HSE06 on r2SCAN geometries gives 4H-SiC (space group P6₃mc) in which In replaces 2.08% of the C atoms (1.0×10²¹ cm⁻³) (periodic array of neutral dopants, site beside 4 Si (hexagonal), at the undoped r2SCAN lattice, site symmetry 3m, no spin-orbit coupling) (remark: not checked against measurements; another form is close in energy, and other methods may prefer it) a computed mean energy of the majority-spin In p level in the gap (above the valence band edge) of 1.36 eV, a computed bottom of the majority-spin In p level in the gap (above the valence band edge) of 1.25 eV, a computed top of the majority-spin In p level in the gap (above the valence band edge) of 1.47 eV, a majority-spin In p gap-state occupancy of 100 % and a share on In of the majority-spin In p level in the gap of 31 %.